DFT results

Within r²SCAN+rVV10, perovskite KMgH3 is found to have a formation energy of -0.4 eV/atom.
Within DFT (PBE), iron sulfide (FeS16) (space group P-4) is found to have a density of 0.96 g/cm³, an energy above competing phases of 99 meV/atom and a cohesive energy of 3.16 eV/atom.
lithium iron sulfide (Li2FeS2) (space group P21/m) was studied in r2SCAN meta-GGA, where its formation energy equals -1.1 eV/atom.
Within r2SCAN meta-GGA, FeCo2Si2 (space group C2/m) is found to have a magnetic moment of 0.8 μB/atom.